Computed values

W adatom at a close-packed Pt(100) step by transition-state theory on r2SCAN+rVV10 (remark: this method missed its lab check on barriers; the adatom is metastable, as it's lower once it enters or rearranges the surface; the program warned about an electronic state; the prefactor is assumed, and may be tenfold off; only a scale, as the barrier is under 3 kT) => exchange-mediated step-descent rate per path, 400 °C 2e+11 s⁻¹
isolated Hf adatom on Cu(111) at an A step (square microfacet) by transition-state theory on r2SCAN+rVV10 (remark: this method missed its lab check on barriers; the adatom is metastable, as it's lower once it enters or rearranges the surface; the prefactor is assumed, and may be tenfold off; only a scale, as the barrier is under 3 kT) => exchange-mediated step-descent rate per path, 25 °C 9.6e+11 s⁻¹, exchange-mediated step-descent rate per path, 100 °C 1e+12 s⁻¹, exchange-mediated step-descent rate per path, 250 °C 1.1e+12 s⁻¹, exchange-mediated step-descent rate per path, 400 °C 1.2e+12 s⁻¹
lone Ru adatom on stepped Re(0001) at the B step (triangular microfacet) by transition-state theory on PBEsol with r2SCAN+rVV10's prefactor (remark: the same calculation in r2SCAN+rVV10 missed its lab check on barriers; the prefactor is assumed, and may be tenfold off) => exchange-mediated step-descent rate per path, 25 °C 7.8 s⁻¹, exchange-mediated step-descent rate per path, 100 °C 1800 s⁻¹, exchange-mediated step-descent rate per path, 250 °C 850000 s⁻¹, exchange-mediated step-descent rate per path, 400 °C 2.6e+07 s⁻¹
a single Pd adatom at an A step (with a square microfacet) of Rh(111) by transition-state theory on RPBE with PBEsol's prefactor (remark: the same calculation in r2SCAN+rVV10 missed its lab check on barriers; the prefactor is assumed, and may be tenfold off) => exchange-mediated step-descent rate per path, 25 °C 0.42 s⁻¹, exchange-mediated step-descent rate per path, 100 °C 140 s⁻¹, exchange-mediated step-descent rate per path, 250 °C 110000 s⁻¹, exchange-mediated step-descent rate per path, 400 °C 4.4e+06 s⁻¹
a single Ti adatom at a B step (with a triangular microfacet) of Pd(111) by transition-state theory on PBEsol (remark: the same calculation in r2SCAN+rVV10 missed its lab check on barriers; the adatom is metastable, as it's lower once it enters or rearranges the surface; the program warned about an electronic state; the prefactor is assumed, and may be tenfold off) => exchange-mediated step-descent rate per path, 25 °C 1.6e+10 s⁻¹, exchange-mediated step-descent rate per path, 100 °C 4.8e+10 s⁻¹, exchange-mediated step-descent rate per path, 250 °C 1.7e+11 s⁻¹
isolated In adatom on Au(111) at an A step (square microfacet) by transition-state theory on PBEsol with r2SCAN+rVV10's prefactor (remark: the same calculation in r2SCAN+rVV10 missed its lab check on barriers; the prefactor is assumed, and may be tenfold off; only a scale, as the barrier is under 3 kT) => exchange-mediated step-descent rate per path, 400 °C 8.2e+10 s⁻¹
isolated Bi adatom on Hf(0001) at an A step (square microfacet) by transition-state theory on PBEsol (remark: the same calculation in r2SCAN+rVV10 missed its lab check on barriers; the prefactor is assumed, and may be tenfold off) => exchange-mediated step-descent rate per path, 25 °C 470000 s⁻¹, exchange-mediated step-descent rate per path, 100 °C 8.7e+06 s⁻¹, exchange-mediated step-descent rate per path, 250 °C 2.4e+08 s⁻¹, exchange-mediated step-descent rate per path, 400 °C 1.5e+09 s⁻¹
a single Fe adatom at a B step (with a triangular microfacet) of Ru(0001) by transition-state theory on RPBE with PBEsol's prefactor (remark: the same calculation in r2SCAN+rVV10 missed its lab check on barriers; the prefactor is assumed, and may be tenfold off) => exchange-mediated step-descent rate per path, 25 °C 0.26 s⁻¹, exchange-mediated step-descent rate per path, 100 °C 110 s⁻¹, exchange-mediated step-descent rate per path, 250 °C 110000 s⁻¹, exchange-mediated step-descent rate per path, 400 °C 4.9e+06 s⁻¹
lone Mo adatom on stepped Co(0001) at the B step (triangular microfacet) by transition-state theory on r2SCAN+rVV10 with RPBE's prefactor (remark: this method missed its lab check on barriers; the prefactor is assumed, and may be tenfold off) => exchange-mediated step-descent rate per path, 25 °C 7.3e+10 s⁻¹, exchange-mediated step-descent rate per path, 100 °C 1.5e+11 s⁻¹
Mn adatom at a close-packed Ta(110) step by transition-state theory on r2SCAN+rVV10 with PBEsol's prefactor (remark: this method missed its lab check on barriers; functionals disagree on its spin; the slab's magnetism may be an artefact; the prefactor is assumed, and may be tenfold off) => exchange-mediated step-descent rate per path, 25 °C 0.033 s⁻¹, exchange-mediated step-descent rate per path, 100 °C 20 s⁻¹, exchange-mediated step-descent rate per path, 250 °C 30000 s⁻¹, exchange-mediated step-descent rate per path, 400 °C 1.8e+06 s⁻¹
a single Ti adatom at a B step (with a triangular microfacet) of Ir(111) by transition-state theory on PBEsol with r2SCAN+rVV10's prefactor (remark: the same calculation in r2SCAN+rVV10 missed its lab check on barriers; the prefactor is assumed, and may be tenfold off) => exchange-mediated step-descent rate per path, 25 °C 0.16 s⁻¹, exchange-mediated step-descent rate per path, 100 °C 77 s⁻¹, exchange-mediated step-descent rate per path, 250 °C 88000 s⁻¹, exchange-mediated step-descent rate per path, 400 °C 4.4e+06 s⁻¹
Cr adatom at a close-packed Al(100) step by transition-state theory on PBEsol with r2SCAN+rVV10's prefactor (remark: the same calculation in r2SCAN+rVV10 missed its lab check on barriers; the prefactor is assumed, and may be tenfold off) => exchange-mediated step-descent rate per path, 25 °C 1.5e+09 s⁻¹, exchange-mediated step-descent rate per path, 100 °C 7.6e+09 s⁻¹, exchange-mediated step-descent rate per path, 250 °C 4.7e+10 s⁻¹, exchange-mediated step-descent rate per path, 400 °C 1.3e+11 s⁻¹
lone Bi adatom on stepped Ti(0001) at the B step (triangular microfacet) by transition-state theory on r2SCAN+rVV10 with PBEsol's prefactor (remark: this method missed its lab check on barriers; the prefactor is assumed, and may be tenfold off) => exchange-mediated step-descent rate per path, 25 °C 6.4e+08 s⁻¹, exchange-mediated step-descent rate per path, 100 °C 2.8e+09 s⁻¹, exchange-mediated step-descent rate per path, 250 °C 1.5e+10 s⁻¹, exchange-mediated step-descent rate per path, 400 °C 3.8e+10 s⁻¹
Zn adatom at a close-packed V(110) step by transition-state theory on RPBE with PBEsol's prefactor (remark: the same calculation in r2SCAN+rVV10 missed its lab check on barriers; the program warned about an electronic state; the prefactor is assumed, and may be tenfold off) => exchange-mediated step-descent rate per path, 25 °C 18000 s⁻¹, exchange-mediated step-descent rate per path, 100 °C 690000 s⁻¹, exchange-mediated step-descent rate per path, 250 °C 4.4e+07 s⁻¹, exchange-mediated step-descent rate per path, 400 °C 4.4e+08 s⁻¹